A sheet of Bi2TeSSe was studied in DFT-PBE (remark: doubtful: the cell and its end members may not have kept one structure), where its enthalpy of mixing from the two-dimensional end members Bi2Te2Se and Bi2S2Se of the same structure type equals 30.65 meV per atom. A sheet of Bi6TeS5Se3 was studied in DFT-PBE (remark: doubtful: the cell and its end members may not have kept one structure), where its enthalpy of mixing from the two-dimensional end members Bi2Te2Se and Bi2S2Se of the same structure type equals -6.139 meV per atom. Within PET-OMat-S (machine-learned potential), a sheet of Bi6Te5SSe3 (remark: doubtful: the cell and its end members may not have kept one structure) is found to have an enthalpy of mixing from the two-dimensional end members Bi2Te2Se and Bi2S2Se of the same structure type of 7.764 meV per atom.